Computed values

clean Mo(110), reaction Ru(EtCp)(NC4H4) → C11H12NRu* + H* (by C-H scission; Ru(EtCp)(NC4H4) = (ethylcyclopentadienyl)(pyrrolyl)ruthenium), 1.12 nm² supercell by RPBE//r2SCAN+rVV10 (remark: r2SCAN+rVV10 missed its lab check on barriers) → energy of the transition state with respect to the separated reactants -1.06 eV